Calculated properties

At the DFT (r2SCAN) level, an O atom (bonded to 2 In and 2 Zn; 3.85 Å from the defect) at interstitial H (charge -1; as H on metal; nearest metals Ga at 1.6 Å, In at 2.9 Å, Zn at 2.9 Å, In at 3.1 Å and Zn at 3.1 Å) in amorphous InGaZnO4 of low density (4.75 g/cm³) (remark: such values missed their lab check; a learned potential made the glass; the structure isn't a minimum in HSE06; usually not the lowest form at this charge; includes a lasting rearrangement of the glass) shows a ¹⁷O QCC (C_Q) of -3.01 MHz and a η$_Q$ of 0.47.